First-principles data

Crystal, Space group, Functional, Result
Sc4Zr2Sn3C3, #15, r2SCAN, Sc 3d PDOS at EF (states/eV/Sc atom) 0.43; Zr 4d PDOS at EF (states/eV/Zr atom) 0.51; Sn 5s PDOS at EF (states/eV/Sn atom) 0.021; Sn 5p PDOS at EF (states/eV/Sn atom) 0.18; C 2p PDOS at EF (states/eV/C atom) 0.037
ScMnCoC2, #119, r2SCAN, EFG Vzz (C) 2.09 ×10²¹ V/m²; quadrupole asymmetry parameter for carbon 0.57
BaPd3, R-3m, r2SCAN, formation enthalpy -0.51 eV atom⁻¹
RbTlAgF6, C2, HSE06, theoretical Eg^dir 3.13 eV; theoretical band gap with SOC 3.09 eV
Pr2Fe17C3, #166, r2SCAN, maximum ρλ over the transport axes 29.0 ×10⁻¹⁶ Ω m²; transport spin polarization 44 %
NaIO3, #173, r2SCAN, mh (∥ ab) 7.5 m_e; effective mass of holes in the c direction 7.6 m_e
Ba2CeFeO6, #225, r2SCAN+U, imaginary dielectric function ε2 (interband only) at 3 eV 3.3; imaginary dielectric function ε2 (interband only) at 5 eV 2.1
ScNi2, #227, r2SCAN, shear modulus G 67.3 GPa; Young's modulus 177 GPa; Poisson ratio 0.31; crystal density 6.71 g/cm^3; bulk modulus 156 GPa; AU 0.35